Computed values

| crystal | space group | system | experimental value | functional | result |
|---|---|---|---|---|---|
| PrAcAl2O6 | Fm-3m | - | - | r2SCAN meta-GGA | density 7.74 g/cc; energy above the convex hull of competing phases 15 meV per atom |
| YHfB3Sb | P-6m2 | - | - | r2SCAN meta-GGA | formation enthalpy -0.74 eV atom⁻¹ |
| Lu5CdSc5SiO18 | P1 | - | - | r2SCAN0 | net spin moment 0.00 Bohr magnetons per atom |
| HfOsN4 | Cmcm | - | - | r2SCAN+rVV10 | volume per atom 14.1 Å³ per atom |
| Cu4Mg4NiO9(4 0 -1) surface | C2/m | - | - | r2SCAN meta-GGA | surface energy per unit area 0.86 J/m^2 |
| NaTaTe2 | P63/mmc | - | - | r2SCAN+rVV10 | volume per atom 24.9 Å³ per atom |
| B2O3 | C2/c | - | B2O3 (amorphous): optical gap = 7.2 eV (UV absorption edge) | an optimally tuned hybrid | theoretical band gap 9.72 eV |
| TiTa3Pt8 | Amm2 | - | - | RPA on RPBE's orbitals, for r2SCAN's lowest face | γ_RPA 2.22 J/m^2 |
| LiMg14InSeS15 | P4mm | - | - | HSE06 hybrid DFT | theoretical band gap 2.73 eV |
| ZnTiO3 | Imma | - | ZnTiO3 (R-3): band gap = 3.1 eV | HSE06 hybrid DFT | theoretical minimum direct band gap 4.06 eV |
| LiCu5Pt6O12(0 1 3) surface | P2/m | slab: large | - | RPBE | ΔE_H2O* (RPBE) -0.86 eV; ΔE_NH3* (RPBE) -1.57 eV; H2O adsorption energy minus NH3 adsorption energy using the RPBE functional 0.71 eV |
| KSr2Cr4P4 | I4mm | - | - | r2SCAN+rVV10 | net spin moment 0.00 Bohr magnetons per atom |
| BiScO4 | P2/c | - | - | r2SCAN meta-GGA | modulus of rigidity 69 GPa; tensile modulus 180 GPa |
| KNaCa2Re2O10 | P4/nmm | - | - | r2SCAN meta-GGA | volume per atom 17.3 Å³ per atom |
| RhPt5Ge2(1 1 0) surface | P21/m | - | - | r2SCAN meta-GGA | adsorption energy of H2O calculated with the r²SCAN functional -0.56 eV; adsorption energy of NH3 calculated with the r²SCAN functional -1.10 eV; E_ads(H2O) − E_ads(NH3) (r2SCAN) 0.53 eV |
| WO(PO4)F | P-1 | - | - | HSE06+D3 | theoretical minimum direct band gap 4.83 eV; theoretical Eg^SOC 4.74 eV; density 5.04 g/cc; energy above the convex hull of competing phases -2 meV per atom |
| Sc4As2S3 | P-3m1 | - | - | r2SCAN+rVV10 | formation enthalpy -1.84 eV atom⁻¹ |
| Hf2GeB2 | P-6m2 | - | - | r2SCAN meta-GGA | net spin moment 0.00 Bohr magnetons per atom |
| MgSi2B12 | Cm | - | - | r2SCAN meta-GGA | modulus of rigidity 143 GPa; tensile modulus 334 GPa |
| BaGd4Si3O13 | P63 | site: Gd1 | - | r2SCAN+U ΔSCF, scaled to measurement | energy of the first 4f→5d absorption band of Ce³⁺ 3.84 eV; Ce³⁺ 5d → 4f emission band position 3.49 eV |
| BaMg2N2 | P-3m1 | - | - | r2SCAN meta-GGA | net spin moment 0.00 Bohr magnetons per atom |
| Cd8Be3O11 | Cc | - | - | r2SCAN meta-GGA | volume per atom 12.8 Å³ per atom |
| CdSc2SeS3 | R-3m | - | - | HSE06 hybrid DFT | theoretical minimum direct band gap 1.73 eV |
| La3YSe6 | R-3 | - | - | r2SCAN meta-GGA | modulus of rigidity 16 GPa; tensile modulus 43 GPa |